DFT results

Compound & Case & Theory & Remark & Final-state energy with products adsorbed, relative to reactants at infinite separation [eV] \\
\hline
clean Ru(0001) surface & reaction Cu(hfac)2 → C10HCuF12O4* + H* (by C-H scission; Cu(hfac)2 = bis(hexafluoroacetylacetonato)copper), 1.57 nm² cell & rev-vdW-DF2//r2SCAN+rVV10 & not checked against measurements & -4.54 \\